Calculated properties

At the an estimate of Ce³⁺'s light (r2SCAN+U ΔSCF and a learned potential's force constants, scaled to measurement) level, beta-Y2Si2O7 (space group C2/m) shows an estimated Ce³⁺ 5d→4f emission energy of 3.32 eV.
According to an estimate of Ce³⁺'s light (r2SCAN+U ΔSCF and a learned potential's force constants, scaled to measurement), Ba3HfO5 (space group I4/mcm, tetragonal) (remark: in a strongly distorted host) has an estimated Ce³⁺ 5d→4f emission energy of 2.17 eV.